Calculated properties

RPBE//r2SCAN+rVV10 predicts that the reaction 1/2 Cl2(g) → Cl(surface) on Au(100) + 0.7 Cl/nm² (adsorbed on the bare surface) (1.34 nm² cell) (remark: r2SCAN+rVV10 missed its lab check) has a mean reaction energy (from zero up to this coverage) of -0.89 eV. r2SCAN+rVV10 predicts that the reaction 1/2 S2(g) → S(surface) on Rh(111) + 4.0 S/nm² (adsorbed on the bare surface) (0.75 nm² cell) (remark: this method missed its lab check; r2SCAN+rVV10's magnetism here may be an artefact) has a mean reaction energy (from zero up to this coverage) of -3.28 eV and a mean reaction energy (from 1.3 per nm² up to this coverage) of -3.26 eV.